First-principles data

According to HSE06 hybrid DFT, the (010) surface plane of double perovskite RhLa₂MgO₆ (t_film = 11.2 Å) has a theoretical bandgap energy of 1.42 eV.